DFT results

PBEsol on r2SCAN geometries run on substitutional Mg on the Cu site in amorphous Cu50Ta50, average over sites (remark: not checked against measurements; a learned potential made the glass; only 2 sites gave a value; sites were chosen for an easy hop of the host's atom) finished: binding energy with an adjacent copper vacancy, positive when binding is favorable = 0.25 eV
PBEsol on r2SCAN geometries run on TiSi2 (Fddd), Pt dissolved, element-rich limits at μi = μi(pure element) or where a vacancy formation energy reaches zero, other compounds neglected (remark: the same calculation in r2SCAN missed its lab check; this route is in doubt) finished: equilibrium activation energy for diffusion by the Si vacancy mechanism, relative to its most stable site (Ti-rich limit) = 2.18 eV, Si-rich equilibrium activation enthalpy of diffusion via V_Si, with its most stable site as the zero of energy = 4.88 eV
HSE06 run on rutile MgF2 (P42/mnm), Y on Mg's site (remark: the host's gap may be too narrow; this method missed its lab check) finished: (+/0) thermodynamic transition level above the valence band edge = 8.75 eV, (+/0) thermodynamic transition level below the conduction band edge = 0.71 eV
r2SCAN+rVV10 run on a free-standing (101) film of 6 cation layers cut from tetragonal (P42/nmc) Hf0.5Zr0.5O2, indexed on a 3.6 × 3.6 × 5.2 Å cell, Hf and Zr in alternate planes, bare, doped with 1 Sr for Hf and 1 O vacancy per 45 Å² cell, dopants in the outermost cation layer (remark: this method missed its lab check; the doped film is only metastable; the doped film is only metastable with the dopants in the middle) finished: segregation energy from the film's middle (negative if favorable) = -3.317 eV per Sr
HSE06 run on vanadium-for-molybdenum substitution paired with an adjacent hydrogen adatom in free-standing 2H-phase monolayer MoTe2 (remark: the same atoms are lower as another defect; a hybrid suits the metal reservoir poorly; not checked against measurements) finished: formation energy when neutral (from bcc V, H2 gas and bcc Mo) = 0.60 eV
transition-state theory on optB88-vdW//r2SCAN+rVV10 run on clean (100)-oriented TiN surface, RuO4 adsorbed on a full inhibitor layer of 1,2,4-triazole (bound by triazole → C2H2N3* + ½ H2; 5.6 per nm²), less one molecule per cell,, surface cell area 1.78 nm², p = 10 Pa (remark: not checked against measurements; with estimated vibrations) finished: log10 θeq of the intact molecule at 250 °C, neglecting reactions = 0.0
ωB97M-V//r2SCAN+rVV10 run on non-crystalline TiO2 with 4.1 surface OH groups per square nanometer, reaction O-H* + HfCp2Cl2 → O-Hf(C5H5)Cl2* + CpH (with further changes of bonds; HfCp2Cl2 = dichlorobis(cyclopentadienyl)hafnium), cell footprint 1.46 nm² (remark: not checked against measurements; one patch of a glass that a learned potential made) finished: reaction energy to the adsorbed products, relative to the separated reactants = -1.06 eV
scalar-relativistic ωB97M-V run on pair of neutral P and Os atoms in vacuum, lowest-energy state found, with respect to the isolated atoms (remark: not checked against measurements) finished: interaction energy at a separation of 0.25 Å = 10550.0 eV, interaction energy at a separation of 0.3 Å = 6731.9 eV, interaction energy at a separation of 0.35 Å = 4512.8 eV, interaction energy at a separation of 0.4 Å = 3134.3 eV, interaction energy at a separation of 0.45 Å = 2219.2 eV, interaction energy at a separation of 0.5 Å = 1597.3 eV
r2SCAN+rVV10//rev-vdW-DF2 run on CH3NH on the mixed nickel/silicon-terminated NiSi (111) surface (remark: the same calculation in rev-vdW-DF2 missed its lab check) finished: ΔE_form with CH4, NH3 and H2 gases as the energy reference = -0.23 eV
transition-state theory on ωB97M-V//r2SCAN+rVV10 run on amorphous HfO2 with 6.7 OH per nm², reaction O-H* + Hf(OtBu)4 → O-Hf(OtBu)3* + tBuOH (Hf(OtBu)4 = tetrakis(tert-butoxo)hafnium) at a full inhibitor layer of bis(dimethylamino)dimethylsilane (bound by SiMe2(NMe2)2 + H* → SiC4H12N* + C2H7N; 1.7 per nm²), less one molecule per cell,, 1.19 nm² cell, gas at 10 Pa (remark: not checked against measurements; crowded by its periodic images; one patch of a glass that a learned potential made; with estimated vibrations) finished: Arrhenius activation energy of the reaction from the adsorbed state at 250 °C = 0.33 eV, base-10 logarithm of the unimolecular rate constant from the adsorbed state in s⁻¹ at 250 °C = 6.3
GGA-PBEsol run on Mg and V co-doped wurtzite AlN (4.17% and 2.08% of cation sites, respectively), zero stress, one Al45Mg2VN48 special quasirandom structure (SQS) finished: static dielectric constant in the c-plane, strain-clamped = 8.72, εzz (static, z ∥ c) at constant strain = 10.54
scalar-relativistic r2SCAN run on an isolated pair of neutral Fe and Te atoms, lowest electronic state found, relative to the separate atoms (remark: not checked against measurements) finished: interaction energy at a separation of 1.3 Å = 42.07 eV, interaction energy at a separation of 1.4 Å = 26.87 eV, interaction energy at a separation of 1.5 Å = 16.50 eV, interaction energy at a separation of 1.6 Å = 9.411 eV, interaction energy at a separation of 1.8 Å = 1.590 eV, interaction energy at a separation of 2 Å = -1.641 eV
B3LYP-D4/C-PCM run on first saddle point along the reaction coordinate for Si–N cleavage by OH⁻ in water (SiCN modeled as a Si(CH3)(NH2)2-NHSiH3 cluster), 3 further explicit waters, etchant at 1 mol/L, associative path; at this point: Si-O forms finished: length of the Si–N bond to the leaving group = 1.747 Å, imaginary frequency magnitude = 143 cm-1, r(Si–O, forming) = 2.395 Å, angle between the forming bond and the leaving-group bond = 81 degrees
GGA-PBEsol run on Cl replacing Al at the coincidence heterointerface of RuAl(110) and the Si-terminated (111) face of 3C-SiC, one impurity atom per 1.64 nm², near-coincidence match of 13:20 surface cells, in-plane rotation 16.1°, misfit accommodated by straining SiC 0.8% and -1.3% (remark: not checked against measurements; an idealized interface, with no sites tried inside the SiC) finished: ΔE_seg for the lowest-energy segregation site, bulk RuAl substitutional reference (negative = attractive) = -2.10 eV
HSE06 run on tetragonal ZrO2:La,Ta (P42/nmc, 6.25% La and 6.25% Ta relative to all cations), zero stress, one Zr28La2Ta2O64 special quasirandom structure (SQS) (remark: not checked against measurements) finished: direction-averaged optical permittivity = 4.69
r2SCAN+rVV10 run on hydrogenated amorphous carbon (a-C:H, 36 at.% H, C96H54 cell), one H2 molecule, lowest-energy interstitial site of one cell, centre 2.58 Å from the nearest pristine host atom, shortest nonbonded contact H···H 2.43 Å (remark: not checked against measurements; the glass is a bond-switching model) finished: incorporation energy relative to the isolated gas species (negative if bound) = -0.16 eV, zero-point energy (ZPE) contribution to the energy of solution = 0.05 eV
r2SCAN on r2SCAN+rVV10 geometries run on β-Si3N4(0001) termination carrying 6.0 NH2 + 6.0 NH per nm², C atom (in C6H19HfN4; bonded to 3 H and N; one of 2 alike) of the adsorbed product of the step N-Hf(NEtMe)3* + N2H4 → N-Hf(NEtMe)2(NHNH2)* + HNEtMe (earlier: Hf(NEtMe)4 binds at N-H and loses NEtMe as HNEtMe), areal coverage of 0.67 per square nanometer (remark: the product may have lower forms) finished: ground-state q_Bader(C) = 0.35 e, net Bader charge of the core-ionized carbon atom, core-hole charge included = -0.74 e, Bader electrons gained by the adsorbate upon core-hole creation (overestimates the charge transfer) = 0.14, CLS_max − CLS_min for C 1s over like atoms (initial state) = 0.28 eV
rev-vdW-DF2//r2SCAN+rVV10 run on SnF4(001), reaction Sn(NH3)* + 4 F* → Sn vacancy + SnF4(NH3)(g) at a top Sn atom (originally bonded to 6 F), simulation cell with a 1.65 nm² cross-section parallel to the surface (remark: not checked against measurements) finished: desorption energy (E_des) of the etch product = 3.68 eV
transition-state theory with Eckart tunneling on r2SCAN-D4//ωB97X-D3(BJ) run on gas-phase reaction Si(CH3)2(N(CH3)2)2 + HOSiH2OSiH2OH → Si(CH3)2(N(CH3)2)(OSiH2OSiH2OH) + HN(CH3)2, second reactant: a molecular model of a pair of neighbouring silanols; surface modeled: silica (remark: not checked against measurements; a proton relay through the neighboring OH wasn't searched, and can be far lower; part of the path wasn't followed, so the barrier may be higher) finished: log10 of the high-pressure-limit rate constant (cm³ molecule⁻¹ s⁻¹) at 100 °C = -21.1, log10 of the high-pressure-limit rate constant (cm³ molecule⁻¹ s⁻¹) at 200 °C = -20.4, log10 of the high-pressure-limit rate constant (cm³ molecule⁻¹ s⁻¹) at 300 °C = -19.9, log10 of the high-pressure-limit rate constant (cm³ molecule⁻¹ s⁻¹) at 400 °C = -19.5
optB86b-vdW run on stack of α-In2Se3 (fourfold side up), α-In2Se3 (fourfold side down) and α-In2Se3 (fourfold side down) (bottom to top) in AcBbA CbBaC AbBcA stacking, site letters run upward through the stack, cations lowercase and anions uppercase (remark: not checked against measurements) finished: lattice constant set equal to that of the freestanding monolayer = 4.047 Å
r2SCAN on r2SCAN+rVV10 geometries run on proton bound to O at the 180° domain wall on (11-20) in R3c LiTaO3, Y wall, defect charged +1, at (0.25, 0.625, 0.875) of the rhombohedral cell of the unpolarized parent, 81 Å² of wall for each defect (remark: not checked against measurements; uncorrected for its images' field, which can attract the wall) finished: magnitude of the defect energy difference between the two domains = 0.006 eV
ωB97M-V//ωB97X-D3(BJ) run on gas-phase dissociation Mo(OAc)3⁺ → Mo(OAc)2 + OAc⁺ (rearranged) (remark: not checked against measurements) finished: D(0 K) = 4.64 eV
ωB97M-V//r2SCAN+rVV10 with a CCSD(T) cluster correction run on H-terminated Si(001)-(2×1) with a subsurface C neighbour (one atom, just below the reaction site), reaction Si2H6(g) + H* → SiH3* + SiH4(g) (exchange with a surface group; the molecule's Si atom gives one of its own H atoms to the leaving group, and takes the surface's) at a surface Si atom, cell cross-section 2.36 nm² parallel to the surface (remark: not checked against measurements) finished: adsorption energy prior to reaction, negative for binding = -0.43 eV, reaction energy from separated reactants to separated products = -0.22 eV, energy of the adsorbed products relative to the separated reactants, before desorption = -0.42 eV, energy needed to release the adsorbed product into the gas phase = 0.21 eV
r2SCAN+rVV10 run on OH/H-terminated Si0.5Ge0.5(100) (OH on Si and H on Ge of each dimer, alternating sides along the row), surface O atom (bonded to H and Si, and to Mo of the adsorbate; 0.1 Å below the adsorbate-free surface's top heavy atom) beside intact adsorbed MoO2Cl2, areal coverage of 0.82 per square nanometer (remark: one random arrangement of the alloy; at best metastable, as a reacted form is lower) finished: interatomic distance between bonded O and H atoms = 0.97 Å, interatomic distance between bonded O and Si atoms = 1.72 Å, d(O–Mo_ads) = 2.35 Å
optB88-vdW//rev-vdW-DF2 run on adlayer of SiH on the Si-terminated (111) surface of NiSi2, 1.15 nm² of surface per periodic cell (remark: not checked against measurements; the surface itself rearranges; at best metastable in rev-vdW-DF2) finished: adsorbate formation energy averaged over the layer, 12.2 nm⁻², with chemical potentials set by SiH4(g) and H2(g) = 0.13 eV
HSE06 on r2SCAN+rVV10 geometries run on Zn-Hf co-doped h-BN-like AlN (12.5% Zn, 12.5% Hf of cation sites), constrained to be planar, zero stress, one Al36Zn6Hf6N48 special quasirandom structure (SQS) (remark: not checked against measurements) finished: VBM relative to wurtzite, aligned at the anions = 0.92 eV, CBM offset from the wurtzite phase with alignment at the anions = 0.30 eV
r2SCAN on HSE06 geometries run on alpha-quartz SiO2, pair made of an O-site vacancy and a substitutional F impurity at the O site, charge 0, spin 1/2, about C1 symmetry, nucleus: Si with 3 O at 1.62 to 1.63 Å and 1 Si at 2.40 Å, 2.4 Å from the atom with the most spin finished: spin density integrated over the atom's Voronoi cell = 0.107 electrons
HSE06 on r2SCAN geometries run on amorphous indium zinc oxide with an atomic In:Zn ratio of 1:3, O atom (bonded to 3 In and 1 Zn; 1.59 Å from the defect) at interstitial H (charge -1; as a hydroxyl; nearest metals In at 2.3 Å, Zn at 2.4 Å, Zn at 2.6 Å, In at 2.7 Å and Zn at 2.7 Å) (remark: such values missed their lab check; a learned potential made the glass; it may ionize in a larger cell; metals trap two of the electrons, and in HSE06 such forms are almost never as stable as charge +1) finished: NQCC C_Q for ¹⁷O = 1.94 MHz
HSE06-D3(BJ)//r2SCAN+rVV10 run on (2×1) Si(100) with H on every dimer atom, one each, etch step (*Si)2(*SiH)SiH + F2(g) → (*Si)2SiHF + *SiHF (F2 breaking the Si-Si dimer bond; doped with As; As in place of a subsurface Si, two bonds from the site), simulation cell with a 1.18 nm² cross-section parallel to the surface (remark: not checked against measurements) finished: reaction energy relative to the separated reactants = -7.56 eV
r²SCAN run on amorphous gallium zinc oxide with an atomic Ga:Zn ratio of 1:2, Zn atom (neighbours O at 1.91, 1.95, 2.20 and 2.27 Å; nearest metal Zn at 3.15 Å; 2.1 Å from the defect) at an O vacancy (charge +1; the missing O was bonded to 4 Zn; nearest metals Zn at 1.7 Å, Zn at 2.1 Å, Zn at 2.1 Å, Zn at 2.6 Å and Zn at 3.2 Å) (remark: not checked against measurements; a learned potential made the glass; the isotropic part lacks core polarization; this form is never the stable one in HSE06) finished: isotropic HFCC of ⁶⁷Zn = 126 MHz, smallest-magnitude ⁶⁷Zn A-tensor principal component = 121 MHz, zinc-67 principal hyperfine parameter A of intermediate magnitude = 122 MHz, largest-magnitude ⁶⁷Zn A-tensor principal component = 135 MHz
scalar-relativistic CCSD(T) run on an isolated pair of neutral Se and Sr atoms, lowest electronic state found, relative to the separate atoms (remark: not checked against measurements; less sure, as one determinant describes the pair poorly) finished: interaction energy at a separation of 1.4 Å = 36.04 eV
r2SCAN+rVV10 run on polar Pca2₁ phase of HfO2 with 12.5 cat.% Sc and 12.5 cat.% Nb, zero stress, one Hf24Sc4Nb4O64 special quasirandom structure (SQS) finished: average dynamical charge of Sc, Born (transverse) = 4.03 e, average dynamical charge of Hf, Born (transverse) = 5.26 e, average dynamical charge of Nb, Born (transverse) = 6.20 e, average dynamical charge of O, Born (transverse) = -2.61 e